DFT results

HSE06@PBE run on Hf2ZrSe6 (space group P-3m1) finished: calculated largest eigenvalue gap in the neighborhood of the Fermi level = 0.926 eV, calculated gap between the highest occupied and lowest unoccupied levels = 0.926 eV
DFT-PBE run on Mn2O6SnTi (space group R3), In atom occupying a Ti lattice site (In_{Ti}), 1 in every 4 substituted finished: calculated largest eigenvalue gap in the neighborhood of the Fermi level = 0.655 eV, calculated gap between the highest occupied and lowest unoccupied levels = 0.000 eV
vdW-DF-cx run on GeRuTi (space group P4/nmm), Si atom occupying a Ge lattice site (Si_{Ge}), 1 in every 8 substituted finished: D(E) averaged from about 0.4 eV below to about 0.4 eV above E_F = 0.566 states/eV per atom
PBE+D3(BJ) run on rhombohedral diantimony triselenide, neutral Sb vacancy defect (Vac_{Sb}), 35 atoms per supercell finished: average outward breathing displacement of the defect's nearest neighbours = -0.006 angstrom, largest displacement of a host atom = 0.133 angstrom